We ran BEEF-vdW on MnFe3Co3Pt [Pmm2, #25] and found that its average DOS within approximately ±0.2 eV of the Fermi level is 0.840 states/eV per atom, its spin polarization ratio near the Fermi energy is -41.30 % and its largest local spin magnetic moment μ_spin is 2.949 μ_B. When V5CoSi2 [P-4m2, #115] is calculated with PBEsol, the elastic stiffness constant C33 is 462.0 GPa, the elastic stiffness constant C44 is 111.8 GPa, the polycrystalline Poisson's ratio ν (Hill average) is 0.267, the vL (polycrystal) is 7.745 km/s, the shear sound speed (polycrystalline) is 4.365 km/s and the θD from the mean sound velocity is 629.9 K. When BaHfP2 [R-3m] is calculated with PBEsol, the formation energy is -1.2 eV/atom. When Lu2ScO2 [I4/mmm, #139] is calculated with WC (remark: doubtful: it includes the strain energy of another functional's geometry), the formation energy is -2.1 eV/atom. When NaSr3Pd [I4mm, #107] is calculated with AM05, the average DOS within approximately ±0.2 eV of the Fermi level is 0.820 states/eV per atom. When Cs2CrF2I4 [I4/mmm, #139] is calculated with HSE06, the computed VBM–CBM gap is 0.0 eV. We ran HSE06 on Au2Ag6P [Immm, #71] and found that its average DOS within approximately ±0.2 eV of the Fermi level is 0.254 states/eV per atom. We ran r2SCAN on IrCo5Ni [Cmcm, #63] and found that its magnetic moment is 1.5 Bohr magnetons per atom. We ran optB88-vdW on Li4NCl [R-3m, #166] and found that its computed VBM–CBM gap is 1.9 eV. When Mg3CdHf4Pt6 [Pm, #6] is calculated with PBEsol, the computed VBM–CBM gap is 0.0 eV. When Mg2TiSiN4 [Pmc21] is calculated with r2SCAN, the computed VBM–CBM gap is 2.6 eV. We ran SevenNet-0 (machine-learned potential) on InGa4P3Sb2 [Imm2, #44] (uniaxially strained by -0.8% along [001]) and found that its volume is 25 Å^3/atom.